Computed values

NbWSe2S2 (P3m1) / PET-OMat-S (machine-learned potential) (remark: doubtful: it includes the strain energy of another functional's geometry) / formation energy -0.77 eV per atom
cobalt ditelluride (P63/mmc) / LDA (remark: doubtful: it includes the strain energy of another functional's geometry) / formation energy -0.11 eV per atom [expt.: CoTe2 (Pnnm): formation enthalpy = -19.5 kcal/mol (measured at 603-723 K, corrected to 298 K with estimated heat capacity change, emf cell)]
Hg3SSeTe (P3m1) / PBEsol / formation energy -0.18 eV per atom
LuMn6GaGe5 (P6mm) / PBE / formation energy -0.28 eV per atom
Sc8P3I3 (C2/m) / r²SCAN / formation energy -0.96 eV per atom
Ba2HfReO6 (P4/mmm) / LDA (remark: doubtful: it includes the strain energy of another functional's geometry) / formation energy -3.05 eV per atom
MgSnS2 (P4mm) / r²SCAN (remark: doubtful: it includes the strain energy of another functional's geometry) / formation energy -0.79 eV per atom
Mn2NAs (P-6m2) / r²SCAN (remark: doubtful: it includes the strain energy of another functional's geometry) / formation energy -0.02 eV per atom